| Formula | Symmetry | Method | Lattice vibrational free energy at 50 K [meV atom⁻¹] | Lattice vibrational free energy at 100 K [meV atom⁻¹] | Lattice vibrational free energy at 200 K [meV atom⁻¹] | Lattice vibrational free energy at 298 K [meV atom⁻¹] | Lattice vibrational free energy at 600 K [meV atom⁻¹] | Lattice vibrational free energy at 1000 K [meV atom⁻¹] |
|---|---|---|---|---|---|---|---|---|
| monoclinic Ag2AlCr2S6 (silver aluminum chromium sulfide) | C2/m | r2SCAN meta-GGA | 42 | 38 | 22 | -3 | -123 | -339 |
| Ca4Si2O7F2 | P21/c | r2SCAN meta-GGA | 73 | 72 | 63 | 47 | -37 | -203 |
| tetragonal Mg2HgCdS4 (magnesium mercury cadmium sulfide) | I-42m | r2SCAN meta-GGA | 37 | 32 | 13 | -16 | -146 | -377 |
| cubic Li-Zr-Ni-Ga compound LiZrNiGa | F-43m | r2SCAN meta-GGA | 44 | 42 | 28 | 6 | -105 | -309 |
| tetragonal Cu2FeInSe4 (copper iron indium selenide) | I-42m | r2SCAN meta-GGA | 26 | 21 | -2 | -37 | -185 | -441 |
| CoRh2O4 | Fd-3m | r2SCAN+U | 72 | 71 | 64 | 51 | -26 | -182 |
| cubic Cu3CrSe4 (copper chromium selenide) | P-43m | r2SCAN meta-GGA | 29 | 25 | 4 | -28 | -168 | -414 |
| triclinic Ba2CrN3 (barium chromium nitride) | P-1 | r2SCAN meta-GGA | 58 | 55 | 41 | 18 | -88 | -286 |
| monoclinic Fe2Al3Si3 (iron aluminum silicide) | P21/c | r2SCAN meta-GGA | 53 | 52 | 43 | 25 | -68 | -249 |
| orthorhombic BaMg2S3 (barium magnesium sulfide) | Immm | r2SCAN meta-GGA | 37 | 34 | 17 | -10 | -133 | -356 |
| monoclinic Ba2AgB2O6 | C2/m | r2SCAN meta-GGA | 79 | 77 | 65 | 45 | -49 | -226 |
| rhombohedral LaRhB2O6 | R-3 | r2SCAN meta-GGA | 96 | 94 | 86 | 72 | -1 | -150 |
| monoclinic BaO6 | C2/c | r2SCAN meta-GGA | 57 | 52 | 33 | 3 | -124 | -347 |
| monoclinic BaMo2O16P4 | P21/c | r2SCAN+U | 91 | 90 | 81 | 65 | -13 | -167 |
| calcium-ferrite-type Cr2CaO4 | - | r2SCAN+U | 73 | 73 | 68 | 56 | -15 | -164 |
| MgMnGa2O6 | R3 | r2SCAN+U | 75 | 75 | 69 | 57 | -14 | -164 |
| orthorhombic Y2CuInS4 (yttrium copper indium sulfide) | Cmcm | r2SCAN meta-GGA | 31 | 26 | 5 | -27 | -166 | -410 |
| NH4(HF)4F | I41/a | r2SCAN+rVV10 | 201 | 199 | 190 | 176 | 108 | -21 |
| monoclinic MgSrP2O7 | P21/c | r2SCAN meta-GGA | 91 | 90 | 82 | 67 | -7 | -158 |
| monoclinic FeGe (iron germanide) | C2/m | r2SCAN meta-GGA | 33 | 30 | 14 | -14 | -141 | -368 |
| trigonal Ge3TeSe2 | P3m1 | r2SCAN+rVV10 | 20 | 14 | -13 | -52 | -215 | -491 |
| orthorhombic Sr2BN2F | Pnma | r2SCAN meta-GGA | 70 | 68 | 55 | 35 | -65 | -252 |
| NdZnSbO | P4/nmm | r2SCAN meta-GGA | 33 | 28 | 7 | -24 | -162 | -404 |
| monoclinic LiGaCl4 (lithium gallium chloride) | P21/c | r2SCAN meta-GGA | 32 | 27 | 5 | -27 | -167 | -413 |
| D03 Co3Fe | - | r2SCAN meta-GGA | 39 | 38 | 25 | 2 | -109 | -316 |
| tetragonal YTe2 (yttrium telluride) | P4/nmm | r2SCAN+rVV10 | 18 | 10 | -19 | -60 | -231 | -518 |
| Ta5Sb4 | I4/m | r2SCAN meta-GGA | 26 | 21 | -1 | -34 | -179 | -431 |
| Bi2Te | P-3m1 | r2SCAN+rVV10 | 12 | 1 | -36 | -85 | -279 | -598 |
| rhombohedral NiHfF6 (nickel hafnium fluoride) | R-3 | r2SCAN+U | 51 | 49 | 35 | 14 | -93 | -291 |
| orthorhombic BiCa3O3Cl3 | Pnma | r2SCAN meta-GGA | 43 | 39 | 23 | -3 | -124 | -341 |
| rhombohedral Ba7RhB6O18 | R-3 | r2SCAN meta-GGA | 82 | 80 | 68 | 49 | -41 | -214 |
| kesterite-type ZnCu2GeS4 | - | r2SCAN meta-GGA | 39 | 36 | 19 | -7 | -128 | -348 |